Simulation summary

tetragonal RuSrPF (space group P4/nmm, No. 129); vdW-DF3-opt1 (remark: doubtful: it includes the strain energy of another functional's geometry); energy of formation: -2.2 eV per atom